HSEsol predicts that TaNb2W8 (C2/m) has a density of states within about 0.4 eV of the Fermi level of 0.347 states/eV per atom.

r²SCAN+rVV10 predicts that Au substituting for Bi in Mg3Rh3Bi (R-3m) (1 in 4) has a density of states within about 0.4 eV of the Fermi level of 0.251 states/eV per atom.

PBEsol predicts that an Ir substitutional on Pt (Ir_Pt) in monoclinic PPd3Pt (C2/m, #12) (1-in-6 replacement) has a density of states within about 0.4 eV of the Fermi level of 0.510 states/eV per atom.

HSE06 gives a Sb substitutional on Ge (Sb_Ge) (next to 6 Co and 3 Ti) in trigonal CoGeTi (P31m, #157) (1-in-9 replacement) a density of states within about 0.4 eV of the Fermi level of 0.283 states/eV per atom, a spin polarisation near the Fermi level of -26.66 %, a net spin moment of the cell of 9.258 μB and a largest spin moment on one atom of 1.710 μB.

HSE06 predicts that Zn substituting for Sn in Sr3In2Sn2 (Immm) (1 in 10) has a density of states within about 0.4 eV of the Fermi level of 0.296 states/eV per atom.

HSE06 gives a neutral Ge vacancy (V_Ge) (next to 2 Ge, 2 Mo and 4 Pt) in orthorhombic Ge3MoPt2 (Pmc21, #26) (24-site supercell) a density of states within about 0.4 eV of the Fermi level of 0.273 states/eV per atom.

LDA predicts that pyrochlore O7V2Y2 has a density of states within about 0.4 eV of the Fermi level of 0.492 states/eV per atom, a spin polarisation near the Fermi level of 95.71 % and a largest spin moment on one atom of 0.977 μB.

PBEsol+D3(BJ)+SOC gives neutral Li at an interstitial site (Li_i) in trigonal Al4AsN2P (P3m1, #156) (32-site supercell) a density of states within about 0.4 eV of the Fermi level of 0.134 states/eV per atom.

r²SCAN+SOC gives a neutral Ag-on-Cu antisite (Ag_Cu) in cubic AgCu4Ti (F-43m, #216) (24-site supercell) a density of states within about 0.4 eV of the Fermi level of 0.573 states/eV per atom.

AM05 predicts that monoclinic LaPt2Zn2 (P2/m, #10) has a density of states within about 0.4 eV of the Fermi level of 0.477 states/eV per atom.

r²SCAN+rVV10 predicts that a neutral Rh-on-Ni antisite (Rh_Ni) (site 1 of 3) in orthorhombic CrNi5Rh2 (Pbam, #55) (32-site supercell) has a density of states within about 0.4 eV of the Fermi level of 1.365 states/eV per atom.

r2SCAN predicts that a neutral C vacancy (V_C) in hexagonal AsC2SnTa4 (P-6m2, #187) (32-site supercell) has a density of states within about 0.4 eV of the Fermi level of 0.372 states/eV per atom.